[r2SCAN+rVV10] As2Se3 in the amorphous state, reaction As-As + HCl → As-Cl + H-As of one molecule with one As-As bond, at one 2.48 Å bond picked as typical, with the attacked As bonded to 2 Se and 1 As, and the leaving As to 2 Se and 1 As at angles of 97° and 102° to the bond (remark: not checked against measurements; a learned potential made the glass): energy of the pre-reaction complex relative to the gas-phase molecule and the bare glass = -0.20 eV
[r2SCAN] H interstitial defect near the SiO2–GaN(1-100) interface, 3.5 Å into the amorphous SiO2 from interface 2, bonded to 1 O at charge +1, bonded to 1 Si at charge -1 (remark: one site in one model; its depth differs with its charge; the same calculation in HSE06 missed its lab check): defect effective U parameter centered on charge state 0 = -3.08 eV
[r2SCAN+rVV10//rev-vdW-DF2] step RhF6* + H* → RhF5* + HF* on Rh(111) with a preadsorbed H coverage of 9.9 nm⁻², 1.01 nm² cell (remark: the same calculation in rev-vdW-DF2 missed its lab check on clean surfaces' barriers; the energy of spin polarization is rev-vdW-DF2's; the barrier may be too low, as DFT didn't follow the whole path; DFT didn't follow the whole path; the slab's lower magnetic state isn't used): transition-state energy relative to the separately adsorbed reactants = 0.96 eV
[HSE06] monoclinic HfO2 (P21/c), Pb on Hf's site, charge +1, spin 1/2, about C1 symmetry, nucleus: O with 3 Hf at 2.04 to 2.16 Å, 2.66 Å from the atom with the most spin: isotropic hyperfine parameter a for ¹⁷O = -10.8 MHz, ¹⁷O dipolar hyperfine coupling T (A∥ = a_iso + 2T) = -11.7 MHz, Voronoi spin population of the atom = 0.068 electrons, s contribution to the site's PAW-sphere spin magnetisation = 0.002 electrons, net p-electron spin within the atom's projector augmented-wave sphere = 0.061 electrons